First-principles data

DFT (r2SCAN) predicts that Y3Ni3Ge in C2/m has an average Y Bader charge of 1.55 e, an average Ni Bader charge of -1.24 e and an average Ge Bader charge of -0.92 e.
r2SCAN+rVV10 gives PdSe2S4Br2 in No. 2 an average Pd Bader charge of 0.36 e, an average Se Bader charge of 0.34 e, an average S Bader charge of -0.06 e and an average Br Bader charge of -0.39 e.
DFT (r2SCAN) predicts that CaLa2YRu in P4/mmm has an average Ca Bader charge of 0.88 e, an average La Bader charge of 0.64 e, an average Y Bader charge of 0.44 e and an average Ru Bader charge of -2.44 e.
r2SCAN+rVV10 predicts that Zr2Te2Se in No. 164 has an average Zr Bader charge of 1.64 e, an average Te Bader charge of -0.85 e and an average Se Bader charge of -1.59 e.